DFT results

CsPbPSe₄ (Pnma, orthorhombic); r2SCAN, of the electrons alone, at long wavelengths; birefringence 0.390; refractive index 2.428
RbK3S6 (Cm); LDA; depth of absorption at 30.4 nm by TDDFT 73.3 nm; depth of absorption at 58.4 nm by TDDFT 12.8 nm; reflectance at 30.4 nm by TDDFT 0.50 %; reflectance at 58.4 nm by TDDFT 4.6 %; depth of absorption at 30.4 nm over that at 58.4 nm 5.7
ScAlO₃ (C2/m, monoclinic); r2SCAN; net magnetic moment 0.00 μB per atom
ZnIn2Se4 (I-4), temperature: 300, bands: hse06, carriers: holes, doping: 19; AMSET (r2SCAN's bands fitted to HSE06's, with spin-orbit coupling); rate at which polar phonons scatter holes in the pure crystal at 300 K 76.7 per ps; Seebeck coefficient with 10¹⁹ holes per cm³ at 300 K by AMSET 311 μV/K
hawleyite (CdS); AMSET (r2SCAN's bands fitted to HSE06's, with spin-orbit coupling); mobility with 10¹⁹ electrons per cm³ at 300 K by AMSET 252 cm²/(V s); rate at which polar phonons scatter electrons in the pure crystal at 300 K 34.5 per ps; share of polar phonons in the pure crystal's scattering of electrons at 300 K 92 %
Li2CaGeO4 (I-42m); r2SCAN; density 3.66 g/cm³; energy above competing phases -15 meV/atom; cohesive energy 5.01 eV/atom
Na₅Li₄NS₃ (P4̄3m, cubic); r2SCAN; volume 17.1 Å³ per atom
monoclinic LaNbO₄; r2SCAN; density 5.85 g/cm³; energy above competing phases -97 meV/atom; cohesive energy 7.05 eV/atom [experiment: density 5.906 g/cm³ (monoclinic, powder, X-ray density, XRD unit cell)]